r2SCAN+rVV10 predicts that lone W adatom on a suspended 1H-MoS2 sheet, one layer thick, with a 21.8° tilt boundary of pentagons and heptagons with Mo-Mo bonds (as adsorbed) (remark: this method missed its lab check) has a distance from the sheet's mid-plane of 1.50 Å.
r2SCAN+rVV10 gives one Co atom on unsupported perfect graphene (as adsorbed) (remark: this method missed its lab check) a distance from the sheet's mid-plane of 1.80 Å.
r2SCAN+rVV10 gives one W atom on an ideal, vacancy-free hexagonal bilayer SiO2 film (free-standing) (at its most stable site) (remark: a lower site may be missing) a distance from the sheet's mid-plane of 2.54 Å, a Bader charge of W of 1.20 e, a Hirshfeld moment of W of 1.85 μB, a net spin moment of 2 μB, a shortest W-O distance of 1.92 Å and a shortest W-Si distance of 2.49 Å.
r2SCAN+rVV10 predicts that Cs (single atom) / free-standing pristine 1L 1T-TiS2 (at the saddle point for penetration through the sheet) has a distance from the sheet's mid-plane of 0.20 Å, a Bader charge of Cs of 0.71 e, a Hirshfeld moment of Cs of 0.01 μB, a net spin moment of 1 μB, a shortest Cs-Ti distance of 2.78 Å and a shortest Cs-S distance of 2.83 Å.
r2SCAN+rVV10 predicts that single Ni adatom on a free-standing pristine GaS monolayer (at the saddle point for penetration through the sheet) has a distance from the sheet's mid-plane of 0.84 Å, a Bader charge of Ni of 0.03 e, a Hirshfeld moment of Ni of 0.00 μB, a net spin moment of 0 μB, a shortest Ni-Ga distance of 2.23 Å and a shortest Ni-S distance of 2.37 Å.
r2SCAN+rVV10 predicts that one Ne atom on free-standing monolayer 1H-WS2 with two S vacancies, one in each face and as close as they can be (at the transition state for permeation) (remark: bonds of the sheet break open; new bonds form within the sheet) has a distance from the sheet's mid-plane of 0.01 Å, a lateral distance from the defect's centre of 0.96 Å, a Bader charge of Ne of -0.11 e, a shortest distance from the guest Ne to the sheet's W of 2.27 Å, a widening of the opening (mean in-plane move of the nearest atoms away from the guest) of 0.73 Å and a largest displacement of an atom of the sheet of 1.60 Å.
rev-vdW-DF2 predicts that individual Re atom on a free-standing 1H-TaS2 membrane with a single-atom Ta vacancy (at the saddle point for penetration through the sheet) (remark: the top is a crossing of two electronic states) has a distance from the sheet's mid-plane of 1.93 Å, a Bader charge of Re of 0.95 e, a Hirshfeld moment of Re of 1.31 μB, a net spin moment of 0.79 μB, a shortest Re-S distance of 2.20 Å and a deformation energy of the sheet of 0.91 eV.
r2SCAN+rVV10 predicts that one Mn atom on free-standing pristine monolayer GaS (where it lands) (remark: this method missed its lab check) has a distance from the sheet's mid-plane of 4.12 Å.
r2SCAN+rVV10 gives a single Pd atom on free-standing graphene with a mono-H-terminated divacancy (4 rim atoms, one H each) (as adsorbed) (remark: this method missed its lab check) a distance from the sheet's mid-plane of 2.22 Å.
r2SCAN+rVV10 predicts that lone yttrium atom on a free-standing one-layer 1T-SnS2 membrane with two S vacancies, one in each face and as near each other as possible (at its most stable site) has a distance from the sheet's mid-plane of 0.23 Å, a Bader charge of Y of 1.98 e, a shortest Y-S distance of 2.67 Å and a shortest Y-Sn distance of 3.40 Å.
r2SCAN+rVV10 gives one Pt atom on free-standing monolayer h-BN with a single B vacancy, at 4% biaxial tension (at the saddle point for penetration through the sheet) a distance from the sheet's mid-plane of 0.00 Å, a Bader charge of Pt of 0.82 e, a Hirshfeld moment of Pt of 0.48 μB, a net spin moment of 1 μB, a shortest Pt-N distance of 1.89 Å and a deformation energy of the sheet of 0.66 eV.
r2SCAN+rVV10 predicts that one Re atom on free-standing pristine monolayer InSe (at its deepest site) has a distance from the sheet's mid-plane of 0.00 Å, a Bader charge of Re of -0.43 e, a Hirshfeld moment of Re of 0.73 μB, a net spin moment of 1 μB and a shortest Re-In distance of 2.72 Å.
r2SCAN+rVV10 predicts that one Mg atom on free-standing graphene with a 21.8° tilt boundary of pentagons and heptagons (at the transition state for passing through) has a distance from the sheet's mid-plane of 0.08 Å, a Bader charge of Mg of 1.66 e, a Hirshfeld moment of Mg of 0.00 μB, a net spin moment of 0 μB, a shortest Mg-C distance of 1.84 Å and a deformation energy of the sheet of 7.98 eV.
r2SCAN+rVV10 gives single Ga atom on freestanding graphene with a V3 defect (as adsorbed) (remark: this method missed its lab check) a distance from the sheet's mid-plane of 1.65 Å.
r2SCAN+rVV10 predicts that one Al atom on free-standing pristine monolayer 1H-MoS2, at 4% biaxial tension (where it lands) (remark: this method missed its lab check) has a distance from the sheet's mid-plane of 3.22 Å.
r2SCAN+rVV10 predicts that lone Cr adatom on a suspended 1H-MoS2 sheet, one layer thick, with a 21.8° tilt boundary of pentagons and heptagons with S-S bonds (as adsorbed) (remark: this method missed its lab check) has a distance from the sheet's mid-plane of 1.25 Å.